Cs3PSeS2 (Cc) by r2SCAN → ρ 3.793 g/cm^3, average distance from each atom to its closest neighbor 2.734 Å, unit-cell edge length a 11.32 Å, lattice constant b 11.08 Å, length of lattice vector c 8.003 Å, conventional unit cell angle β 92.85 deg
GePb3 (Pmmn) by r2SCAN → ρ 7.834 g/cm^3, average distance from each atom to its closest neighbor 2.752 Å, unit-cell edge length a 4.650 Å, lattice constant b 9.422 Å, length of lattice vector c 6.716 Å, average distance from the Pb site to its 4 nearest neighbors 2.922 Å